[RPA@PBEsol//r²SCAN+rVV10] SiH4/α-cristobalite SiO2(101) with 4.9 NH2 nm⁻², molecular adsorption, coverage 0.61 nm⁻² (remark: not checked against measurements; the surface is metastable, as it has a lower form): adsorption energy (negative if bound) = -0.14 eV